DFT results

- SiO₂/Si(001) under 1.5% biaxial compressive strain, O atom (bonded to 2 Si at 1.63 to 1.69 Å with an angle of 117°; 3.3 Å from the defect's centre; 0.5 Å into the Si from the interface) at a Si dangling bond (backed by three Si, a model of the Pb1 centre) (charge 0; spin moment 1 μB; 1.0 Å into the Si from the interface) in a stack: PBEsol ΔSCF on HSE06 geometries (remark: atoms' shifts narrowly missed their lab check; one small model of the interface) initial-state part of the O 1s shift (relative to the same atom without the defect) 0.00 eV, final-state (screening) part of the O 1s shift (relative to the same atom without the defect) -0.03 eV